Computed values

compound  symmetry  theory  hole complexity factor (G0W0)  G₀W₀ quasiparticle hole mass in the direction of smallest mass [mₑ]  G0W0 hole effective mass along the heaviest direction [mₑ]  assured N_v*K* for holes from single-shot GW  assured DOS mass m_d* for holes from G₀W₀ [mₑ]
geikielite (TiMgO3)  R-3  G0W0 from r²SCAN  7.7  3.80  4.78  3.3  9.43
BiGaO3  Pcca  G0W0 from r²SCAN  2.0  1.14  1.59  1.7  1.81
wolframite-type ScNbO4  P2/c  G0W0 from r²SCAN  4.1  2.32  5.69  2.6  5.18
InNaSe2  R-3m  G0W0 from r²SCAN  1.8  0.63  4.39  1.4  1.15
In2GeS  I-42d  G0W0 from r²SCAN  1.8  0.93  1.35  1.8  1.72
orthorhombic Sr2Si  Pnma  G0W0 from r²SCAN  3.4  0.30  3.50  3.4  1.59
ScInB2O6  R-3  G0W0 from r²SCAN  4.2  1.37  2.90  4.2  4.31
AlIn3P4  P-43m  G0W0 from r²SCAN  2.7  0.68  0.68  2.7  1.31